First-principles data

bare W(110) surface, surface W atom (bonded to 10 W, and to Si of the adsorbate; 0.1 Å above the adsorbate-free surface's top heavy atom) beside reacted SiH2Cl2 (split into SiH2 (on W) and 2 × Cl (on W)), surface coverage 0.88 nm⁻² / r2SCAN+rVV10 (remark: other products may be lower) / smallest bonded W–W distance: 2.72 Å / longest W-W bond distance: 3.21 Å / tungsten–silicon bond distance to the adsorbate: 2.67 Å